Computed values

Nb2VAl3 (space group C2/m) by PET-OMat-S (machine-learned potential) (remark: doubtful: the cell and its end members may not have kept one structure) => energy of mixing from VAl and NbAl in the Cmmm structure 7.340 meV/atom
KCaSb (space group P4/nmm, no. 129) by DFT (PBEsol) => volume 38 Å³ per atom